DFT results

$\mathrm{V_{S}}^{0}$ in Hf$_{2}$S (space group P6$_{3}$/mmc) (cell size N$_{atoms}$ = 24) was studied in PBE, where its density of electronic states g(E) within roughly 0.4 eV on either side of the Fermi level equals 0.479 states/eV per atom.

Within PBEsol, $\mathrm{Cu_{S}}^{0}$ in lautite (CuAsS) (space group Pnma) (cell size N$_{atoms}$ = 24) is found to have a density of electronic states g(E) within roughly 0.4 eV on either side of the Fermi level of 0.174 states/eV per atom.

ordered W$_{0.5}$Mo$_{0.5}$N (space group Pmn2$_{1}$) was studied in PBEsol, where its density of electronic states g(E) within roughly 0.4 eV on either side of the Fermi level equals 0.363 states/eV per atom.

Within LDA, TaWN$_{2}$ (space group P3m1) is found to have a density of electronic states g(E) within roughly 0.4 eV on either side of the Fermi level of 0.626 states/eV per atom.

Ta$_{6}$InSn (space group Pm$\bar{3}$) was studied in PBE (remark: doubtful), where its density of electronic states g(E) within roughly 0.4 eV on either side of the Fermi level equals 1.105 states/eV per atom.

Within rev-vdW-DF2, $\mathrm{V_{Ti}}^{0}$ (site 1 of 2) in LiTi$_{3}$Se$_{6}$ (space group P$\bar{3}$m1) (cell size N$_{atoms}$ = 30) is found to have a density of electronic states g(E) within roughly 0.4 eV on either side of the Fermi level of 0.446 states/eV per atom.

Within revPBE, Cd substituting for Zn in ZnIn2 (space group I4/mcm) (25% Cd) is found to have a density of electronic states g(E) within roughly 0.4 eV on either side of the Fermi level of 0.437 states/eV per atom.

Within revTPSS, $\mathrm{Se_{Sb}}$ (next to 1 Ge and 3 Sn) in ordered Sn$_{0.5}$Ge$_{0.5}$Sb (space group R3m) (25% Se substitution) is found to have a density of electronic states g(E) within roughly 0.4 eV on either side of the Fermi level of 0.378 states/eV per atom.